First-principles data

| Crystal | Symmetry | Case | Functional | Remark | Electronic density of states near the Fermi level (within about 0.2 eV) [states/eV per atom] |
|---|---|---|---|---|---|
| intermetallic Mg₃Au₂Zn₄ | C2/m, no. 12 | (010) surface plane, 8.5 Å thick layer | N12 | doubtful | 0.490 |